PET-OMat-S (machine-learned potential) predicts that orthorhombic Ta3BC3 (Imm2) has a Hill shear modulus of 111.5 GPa, an isotropic Young's modulus in the Voigt–Reuss–Hill (VRH) scheme of 296.6 GPa, a Hill-averaged Poisson ratio of 0.330, a longitudinal sound speed in the polycrystalline material of 5.786 km/s, a polycrystalline transverse sound velocity of 2.916 km/s and an elastic-constant Debye temperature TD of 442.2 K.